- pre-reaction complex of the gas-phase protolysis InF3 + HCl → InClF2 + HF, singlet: PBE0-D3(BJ)//ωB97X-D3(BJ) (remark: not checked against measurements) enthalpy at 298 K relative to the separated reactants -48.3 kJ/mol
- 2H-aluminum nitride, Ge_N, net spin 3 μB at charge +2 and 2 μB at charge +1: HISS mass-weighted displacement ΔQ between the charge states (+2/+1) 1.76 amu^½ Å, largest displacement of an atom between the charge states (+2/+1) 0.15 Å